DFT results

Within GGA-PBEsol, cubic perovskite BaSnO$_3$ is found to have a maximum zone-centre phonon frequency ω$_{max}$ of the modelled cell of 743.0 cm⁻¹.